Calculated properties

| Crystal | Space group | Functional | Formation energy referenced to the Imm2 phases of LiGe2As3 and LiSi2As3 [meV per atom] |
|---|---|---|---|
| LiSiGeAs3 | Cc | HSE06 | -1.569 |